Computed values

Crystal & Symmetry & Case & Functional & Remark & Dissolution energy of Cu with elemental bulk Cu and Mo as reference states [eV] \\
\hline
molybdenum monocarbide & P6̄m2 & Cu substituting for Mo (CuMo) & optB86b-vdW on r2SCAN geometries & not checked against measurements & 4.10 \\